Simulation summary

Formula	Symmetry	Theory	Result
Sc3Ru2Pt	P4/mmm	DFT (LDA)	density of electronic states g(E) within roughly 0.2 eV on either side of the Fermi level 0.447 states/eV per atom
ordered Hf0.75Ti0.25Pd3	P-3m1	HSE03	theoretical band gap 0.00 eV
MnPtCoGe	F-43m	DFT-HSE06	theoretical band gap 0.00 eV
V4W	I4/m	PBEsol+DMFT	theoretical band gap 0.00 eV